Q: What does r2SCAN+rVV10 give for the reaction O-H* + AlHMe2 → O-AlHMe* + CH4 (AlHMe2 = hydridodimethylaluminium) at a full inhibitor layer of (dimethylamino)trimethylsilane (bound by SiMe3(NMe2) + H* → SiC3H9* + C2H7N; 2.8 per nm²), less one molecule per cell, on amorphous SiO2 with 4.1 OH per nm² (1.45 nm² cell) (remark: not checked against measurements; one patch of a glass that a learned potential made; the slab has a lower form)?
A: The transition-state energy relative to the separated reactants is -0.35 eV, the activation barrier from the adsorbed state is 0.64 eV, the shift of the transition-state energy by the inhibitor, inhibited less uninhibited surface, each at its best site is 0.68 eV, the energy of the adsorbed products relative to the separated reactants is -2.66 eV and the ΔE, separated reactants → separated products is -2.48 eV.

Task: estimate the HSE06-D3(BJ)//r2SCAN+rVV10 result for the reaction Mo(CO)5* + H2 → Mo(CO)5(H2) (which leaves the surface) on wurtzite CoO(0001) with 5.7 bridging OH per nm² (a model of cobalt's native oxide), carrying the product of Mo(CO)6 → Mo(CO)5* + CO (slab cell with a surface area of 1.40 nm²) (remark: not checked against measurements).
Answer: activation barrier from the adsorbed state 0.81 eV, transition-state energy relative to the separated reactants 0.67 eV, energy of the adsorbed products relative to the separated reactants 0.30 eV, ΔE, separated reactants → separated products 0.90 eV and product desorption energy 0.60 eV

Q: What does transition-state theory on ωB97M-V//r2SCAN+rVV10 give for the reaction Mo(CO)6 → Mo(CO)5* + CO on (-111) facet of monoclinic HfO2 bearing 2.3 terminal and 6.9 bridging chlorine atoms per square nanometer (cell footprint 1.31 nm², gas pressure set to 10 Pa) (remark: r2SCAN+rVV10 missed its lab check on sticking probabilities; includes the strain of a crowded layer)?
A: The log10 of the site-normalised net rate (s⁻¹) at 150 °C, parallel reactions not considered is -9.7, the log10 of the site-normalised net rate (s⁻¹) at 250 °C, parallel reactions not considered is -7.6, the log10 of the site-normalised net rate (s⁻¹) at 350 °C, parallel reactions not considered is -6.2 and the log10 of the site-normalised net rate (s⁻¹) at 450 °C, parallel reactions not considered is -5.1.

Task: estimate the optB88-vdW//r2SCAN+rVV10 result for the reaction [C4H9S]* + MoCp2H2 → H* + [C4H9S]MoH(C5H5)2 (MoCp2H2 = bis(cyclopentadienyl)dihydridomolybdenum) at a full inhibitor layer of butanethiol (bound by BuSH → C4H9S* + ½ H2; 6.1 per nm²) on bare tungsten(110) (slab cell with a surface area of 1.48 nm²) (remark: not checked against measurements; from a constrained structure, not a true saddle).
Answer: transition-state energy relative to the separated reactants 6.26 eV and activation barrier from the adsorbed state 6.76 eV

Task: estimate the ωB97M-V//r2SCAN+rVV10 result for the reaction RuCp2 → Ru(C5H5)* + C5H5* (opening one of the surface's Si-N bonds; RuCp2 = bis(cyclopentadienyl)ruthenium) on a-Si3N4 surface at coverages of 4.3 nm⁻² for F and 4.3 nm⁻² for NH (slab cell with a surface area of 1.16 nm²) (remark: r2SCAN+rVV10 missed its lab check on barriers; a higher saddle may lie on the way; crowded by its periodic images; its edge-sharing tetrahedra may be unusually reactive; one patch of a glass that a learned potential made; the saddle covers only part of the step; the slab has a lower form).
Answer: activation barrier from the adsorbed state 3.13 eV and transition-state energy relative to the separated reactants 2.39 eV

Q: What does r2SCAN+rVV10 give for the reaction HfCl4 → HfCl3* + Cl* at a full inhibitor layer of FC6H4NH2 (bound by FC6H4NH2 → C6H5NF* + ½ H2; 5.4 per nm²), less one molecule per cell, on bare copper(111) (slab cell with a surface area of 1.48 nm²) (remark: the inhibitors move aside, over an unknown barrier)?
A: The Bader partial charge on the reacting Cu atom in the transition-state structure is -0.01 e, the Bader partial charge on the reacting Hf atom in the transition-state structure is 2.33 e and the Bader partial charge on the reacting Cl atom in the transition-state structure is -0.62 e.

Q: What does optB88-vdW//r2SCAN+rVV10 give for the reaction Mo(CO)6 → Mo(CO)5* + CO* at a full inhibitor layer of 1-hexyne (bound by BuCCH → C6H9* + ½ H2; 5.6 per nm²), less one molecule per cell, on bare TiN(100) surface (slab cell with a surface area of 1.78 nm²) (remark: not checked against measurements; from a constrained structure, not a true saddle)?
A: The transition-state energy relative to the separated reactants is 0.68 eV, the activation barrier from the adsorbed state is 1.47 eV and the shift of the transition-state energy by the inhibitor, inhibited less uninhibited surface, each at its best site is 1.50 eV.

Q: What does transition-state theory on optB88-vdW//r2SCAN+rVV10 give for bis(acetylacetonato)dicarbonylruthenium adsorbed on a full inhibitor layer of butanethiol (bound by BuSH → C4H9S* + ½ H2; 5.7 per nm²) on bare ruthenium(0001) (slab cell with a surface area of 1.57 nm²) (remark: not checked against measurements; with estimated vibrations)?
A: The base-10 logarithm of the rate constant for desorption of the intact molecule in s⁻¹ at 150 °C is 10.3, the base-10 logarithm of the rate constant for desorption of the intact molecule in s⁻¹ at 250 °C is 11.9 and the base-10 logarithm of the rate constant for desorption of the intact molecule in s⁻¹ at 350 °C is 13.0.

Q: What does r2SCAN+rVV10 give for the reaction Ru(tmm)(CO)3 → RuC6H6O2* + CO* (Ru(tmm)(CO)3 = tricarbonyl(trimethylenemethane)ruthenium) at a full inhibitor layer of butanethiol (bound by BuSH → C4H9S* + ½ H2; 5.0 per nm²) on Mo(110), with half a layer of O in threefold hollows (2×1) (1.82 nm² cell) (remark: not checked against measurements; a structure isn't fully relaxed; from a constrained structure, not a true saddle)?
A: The transition-state energy relative to the separated reactants is 3.19 eV, the activation barrier from the adsorbed state is 3.75 eV and the shift of the transition-state energy by the inhibitor, inhibited less uninhibited surface, each at its best site is 3.65 eV.

Q: What does transition-state theory on HSE06-D3(BJ)//r2SCAN+rVV10 give for the reaction O-H* + InMe3 → O-InMe2* + CH4 (InMe3 = trimethylindium) at a full inhibitor layer of (dimethylamino)trimethylsilane (bound by SiMe3(NMe2) + H* → SiC3H9* + C2H7N; 2.7 per nm²), less one molecule per cell, on amorphous Al2O3 with 7.2 OH per nm² (1.11 nm² cell, gas at 10 Pa) (remark: not checked against measurements; one patch of a glass that a learned potential made; the slab has a lower form; with estimated vibrations)?
A: The log10 of the site-normalised net rate (s⁻¹) at 150 °C, parallel reactions not considered is 2.5, the log10 of the site-normalised net rate (s⁻¹) at 250 °C, parallel reactions not considered is 1.8 and the log10 of the site-normalised net rate (s⁻¹) at 350 °C, parallel reactions not considered is 1.1.